Simulation summary

* gaseous Zn(O2CH)2, name: bis(formato)zinc: ωB97M-V//ωB97X-D3(BJ) Zn-centred 4s character of the orbital holding the additional electron in the structurally rearranged anion 59 %, O-centred 2p character of the orbital holding the additional electron in the structurally rearranged anion 16 %, fraction of the rearranged anion's excess-electron orbital lying outside the occupied free-atom shells 20 %, RMS radius of the excess-electron orbital in the rearranged anion 1.9 Å
* gaseous Zn(EtCp)2, name: bis(ethylcyclopentadienyl)zinc: ωB97M-V//ωB97X-D3(BJ) Zn-centred 4s character of the orbital holding the additional electron in the structurally rearranged anion 55 %, C-centred 2p character of the orbital holding the additional electron in the structurally rearranged anion 26 %, fraction of the rearranged anion's excess-electron orbital lying outside the occupied free-atom shells 17 %, RMS radius of the excess-electron orbital in the rearranged anion 2.3 Å
* gaseous Zn(dmae), name: (2-dimethylaminoethoxo)zinc: ωB97M-V//ωB97X-D3(BJ) Zn-centred 4s character of the orbital holding the additional electron in the structurally rearranged anion 65 %, O-centred 2p character of the orbital holding the additional electron in the structurally rearranged anion 20 %, fraction of the rearranged anion's excess-electron orbital lying outside the occupied free-atom shells 9 %, RMS radius of the excess-electron orbital in the rearranged anion 2.1 Å
* gaseous ZnCp2, name: bis(cyclopentadienyl)zinc: ωB97M-V//ωB97X-D3(BJ) Zn-centred 4s character of the orbital holding the additional electron in the structurally rearranged anion 56 %, C-centred 2p character of the orbital holding the additional electron in the structurally rearranged anion 25 %, fraction of the rearranged anion's excess-electron orbital lying outside the occupied free-atom shells 16 %, RMS radius of the excess-electron orbital in the rearranged anion 2.3 Å